Computed values

[r2SCAN+D3(BJ)] gallium selenide GaSe (Cmcm): theoretical electronic band gap = 1.3 eV; vs measured: GaSe (phase not stated): band gap = 2.02 eV (298 K)
[HISS] mercury zinc telluride HgZnTe₂ (Pna2₁), (100) slab, 7.7 Å thin film: theoretical electronic band gap = 2.1 eV